First-principles data

r2SCAN+rVV10 predicts that a vacuum-separated ZrO2 (100) slab containing 6 cation planes and constructed from the non-centrosymmetric orthorhombic structure (space group Pca2_1) (1×2 surface cell, polar axis c, bare, 2 Sc on the Zr sublattice and 1 O vacancy per 51 Å² cell, defects in the middle layers) (remark: not checked against measurements; includes a rearrangement of a face) has an energy of solution of Sc from cubic bixbyite Sc2O3, releasing monoclinic ZrO2 of 0.616 eV per Sc and an absolute value of the change in the vacuum potential jump on dopant incorporation of 0.20 eV.

one-shot HSE06 on r2SCAN+rVV10 orbitals and geometries predicts that a freestanding (001)-oriented monoclinic Hf0.5Zr0.5O2 (P21/c) thin film with a thickness of 6 cation layers (Hf and Zr on alternating planes, 2×1 lateral cell, bare faces, 2 Sc_Hf + 1 V_O in each 53 Å² cell, dopants at the film centre) (remark: not checked against measurements) has an energy of solution of Sc from cubic bixbyite Sc2O3, releasing monoclinic HfO2 of 0.700 eV per Sc.